Q: What does RPA@r2SCAN give for ScNi4Zn (F-43m) (remark: doubtful: it includes the strain energy of another functional's geometry)?
A: The ΔH$_{f}$ is -0.39 eV/atom.

Task: estimate the PET-OMat-S (machine-learned potential) result for K$_{2}$SnHfSe$_{4}$ (P$\bar{1}$).
Answer: ΔH$_{f}$ -0.98 eV/atom

Q: What does rev-vdW-DF2 give for VTiTaGe3 (Imm2)?
A: The ΔH$_{f}$ is -0.07 eV/atom.

Q: What does rVV10 give for Si3H10Cl2N2O4 (P-1)?
A: The ΔH$_{f}$ is -0.18 eV/atom.

Q: What does MACE-MPA-0 (machine-learned potential) give for FeTe (P63/mmc)?
A: The ΔH$_{f}$ is 0.04 eV/atom.

Task: estimate the PET-MAD-S 1.6 (machine-learned potential) result for ordered Zn$_{0.4}$Cd$_{0.6}$Se$_{0.2}$Te$_{0.8}$ (Cm).
Answer: ΔH$_{f}$ -0.62 eV/atom

Task: estimate the SevenNet-0 (machine-learned potential) result for K$_{2}$LiTiCl$_{6}$ (P$\bar{3}$m1).
Answer: ΔH$_{f}$ -1.88 eV/atom

Task: estimate the r2SCAN result for Mn$_{4}$Co$_{3}$Ni (I4/mmm).
Answer: ΔH$_{f}$ -0.21 eV/atom